r2SCAN predicts that Na₂PbRu₃O₈ in R3m has a hole effective mass mh* in the (001) plane of 0.73 m₀ and a hole effective mass along the c axis of 1.2 m₀. r2SCAN gives TiAl3-type Pd3Tl in I4/mmm a lightness (L*) of 82, an a* value of 0.00, a b* coordinate in CIELAB colour space of 6 and a chroma (C*ab) of 6.